Task: estimate the SevenNet-0+D3(BJ) (machine-learned potential) result for Sc2TiSiO7 (Cm).
Answer: volume 12.3 Å³ per atom

Task: estimate the r2SCAN result for SnPbS2 (P4/mmm).
Answer: volume 25.7 Å³ per atom